Calculated properties

| formula | space group | case | theory | calculated Eg^dir (G0W0, no excitonic effects) [eV] |
|---|---|---|---|---|
| Li₃PO₂S₂ | #29 | gap: G0W0 | G0W0 from r²SCAN | 6.33 |
| Cs2TiO3 | Cmce | gap: G0W0 | G0W0 from r²SCAN | 6.52 |